Calculated properties

| compound | symmetry | system | theory | remark | workfunction [eV] | expt. |
|---|---|---|---|---|---|---|
| tungsten nitride WN | P63mc | (10-10) slab, 5.1 Å thin film | rev-vdW-DF2 | - | 5.17 | WN (phase not stated): work function 5 eV (capacitor top electrode material) |
| Pb3Si2C3 | - | free-standing 2D crystal | PBEsol | doubtful | 4.21 | - |
| NiAs-type ZrTe | - | (10-10) slab, 12.8 Å thin film | PBEsol | - | 3.73 | - |
| cobalt silicide CoSi2 | - | film, in (111) orientation,, ca. 12 Å thick, outermost silicon exchanged for copper | r²SCAN | - | 4.38 | - |